* PtRu5Al6 [Cmmm]: MACE-MPA-0 (machine-learned potential) lowest optical phonon frequency at Γ (imaginary shown as negative) 110.5 cm^-1
* iron sesquisulfide (Fe2S3) [R-3c, rhombohedral]: TPSS electronic density of states near the Fermi level (within about 0.2 eV) 0.610 states/eV per atom
* Rh3Co4Ni [Pmm2]: DFT-r2SCAN lattice parameter a 2.614 angstrom, lattice parameter b 4.165 angstrom, c-axis lattice parameter 8.923 angstrom, theoretical density 10.31 g/cm³, mean NN distance 2.523 angstrom
* Zn2SnSiO6 [R3, rhombohedral]: HISS Debye temperature from elastic constants 677.7 K
* In4AlP4Sb [Imm2], at 2 GPa: DFT-r2SCAN maximum first-shell bond length around antimony 2.735 angstrom, volumetric strain -2.804 %
* V3C [Pnma]: DFT-r2SCAN ΔHf -0.4 eV per atom
* Ru2O2I3Br [C2, monoclinic]: r2SCAN+rVV10 theoretical density 6.131 g/cm³, mean NN distance 2.264 angstrom, lattice parameter a 5.396 angstrom, lattice parameter b 12.93 angstrom, c-axis lattice parameter 5.404 angstrom, ∠(a, c) of the conventional cell 93.33 deg
* CrPt2In [P4/mmm], +2.4% biaxial strain in the (001) plane: optB88-vdW maximum spin magnetic moment on a single atom 3.586 Bohr magnetons